Calculated properties

MoSSe (space group P-3m1) was studied in r2SCAN+rVV10 (remark: doubtful: it includes the strain energy of another functional's geometry), where its ΔH_f equals -0.89 eV atom⁻¹.
TaCuBr2F (space group Pmmm) was studied in r2SCAN, where its ΔH_f equals -0.71 eV atom⁻¹.
Within PBEsol, rutile-type silica is found to have a ΔH_f of -2.79 eV atom⁻¹. Experimentally, SiO2 (P42/mnm) has a formation enthalpy of -874.4 kJ/mol (stishovite, 298 K).
Within WC, ordered Ta0.5Nb0.5Si (space group R-3m) (remark: doubtful: it includes the strain energy of another functional's geometry) is found to have a ΔH_f of -0.17 eV atom⁻¹.
Within MACE-MPA-0 (machine-learned potential), cubic perovskite EuNbO3 is found to have a ΔH_f of -2.88 eV atom⁻¹.
Ba2SrTi3O9 (space group Cmmm) was studied in SevenNet-l3i5 (machine-learned potential), where its ΔH_f equals -3.10 eV atom⁻¹.
Within r2SCAN, Fe2CoNi (space group P-6m2) (remark: doubtful: it includes the strain energy of another functional's geometry) is found to have a ΔH_f of 0.10 eV atom⁻¹.
SnZnSSe (space group Pmc21) was studied in r2SCAN+rVV10, where its ΔH_f equals -0.54 eV atom⁻¹.
Within PW91, SrCaZr2O6 (space group P4/mmm) is found to have a ΔH_f of -3.36 eV atom⁻¹.
rutile niobium dioxide was studied in SevenNet-l3i5 (machine-learned potential), where its ΔH_f equals -2.40 eV atom⁻¹. Experiment gives it a formation enthalpy of -190.9 kcal/mol (tetragonal, TiO2 type, 298 K).
Within PBEsol, AlTaO4 (space group Cmc21) is found to have a ΔH_f of -2.76 eV atom⁻¹.
Within PBE+D3(BJ), zinc phosphide (space group Ia-3) (remark: doubtful: it includes the strain energy of another functional's geometry) is found to have a ΔH_f of -0.12 eV atom⁻¹. In experiments on Zn3P2 (P42/nmc), the formation enthalpy is -159.1 kJ/mol (298 K).
Within PBEsol, Co7NiSi8 (space group R3) is found to have a ΔH_f of -0.72 eV atom⁻¹.
Within RPBE+D3, CaCdZnTe3 (space group P3m1) (remark: doubtful: it includes the strain energy of another functional's geometry) is found to have a ΔH_f of -0.65 eV atom⁻¹.
Within PBEsol, Al2Mo (space group Fm-3m) is found to have a ΔH_f of 0.50 eV atom⁻¹.
Within PBE+D3(BJ), Sb2Sc2Se3Te3 (space group Pm) is found to have a ΔH_f of -0.73 eV atom⁻¹.
Within MACE-MPA-0 (machine-learned potential), ScNbO4 (space group I-4m2) is found to have a ΔH_f of -3.16 eV atom⁻¹.
Al5Co2MnPtIr (space group Pm) was studied in PBEsol, where its ΔH_f equals -0.68 eV atom⁻¹.
Within PET-OMAD-S (machine-learned potential), WV2 (space group Fd-3m) is found to have a ΔH_f of -0.04 eV atom⁻¹.
Within PBEsol, ordered Sn0.5Si0.5O2 (space group Cc) (remark: doubtful: it includes the strain energy of another functional's geometry) is found to have a ΔH_f of -1.98 eV atom⁻¹.
Within PET-OMat-S+D3(BJ) (machine-learned potential), In5P2As3 (space group C2) is found to have a ΔH_f of -0.17 eV atom⁻¹.
Within SCAN, GaAlPAs (space group R3m) (remark: doubtful: it includes the strain energy of another functional's geometry) is found to have a ΔH_f of -0.52 eV atom⁻¹.
Fe2CuNi (space group P3m1) was studied in MACE-MPA-0 (machine-learned potential), where its ΔH_f equals 0.09 eV atom⁻¹.
Li2SrTaNbO7 (space group Cmmm) was studied in PBEsol, where its ΔH_f equals -2.84 eV atom⁻¹.